Computed values

| compound | space group | system | functional | remark | static dielectric constant κ |
|---|---|---|---|---|---|
| Ra2ZrSnO6 | Fm-3m | +2% biaxial strain in the (001) plane, other dimensions held | DFT (PBEsol) | - | 30.1 |
| CdGa2Se2Te2 | C2 | - | DFT (PBEsol) | doubtful | 12.4 |